Calculated properties

Formula; Case; Method; Remark; Minimum nonbonded Cl(ads)···O(surf) distance [Å]; Largest change in B-Cl bond length on adsorption [Å]
BCl3 on amorphous SiO2 with 4.1 Si-CH3 groups/nm²; molecularly adsorbed at 0.69 per nm²; r2SCAN+rVV10; "one small patch, and a learned potential made the glass; at best metastable, as a reacted form is lower in r2SCAN+rVV10"; 3.16; 0.009